Computed values

With r²SCAN, we obtain for BiTlSe2 (R3m, rhombohedral) a density ρ of 7.777 g/cm^3, an average nearest-neighbor distance ⟨dNN⟩ of 3.016 Å, a length of lattice vector a of 4.229 Å, a c of 23.63 Å and an average distance from the Tl site to its 6 nearest neighbors of 3.329 Å.
Calculations on Sn2Ag (Fm-3m, cubic) (-1.6% biaxial strain in the (111) plane) with HSEsol yield a lowest zone-center optical phonon frequency (negative if imaginary) of 80.35 cm⁻¹.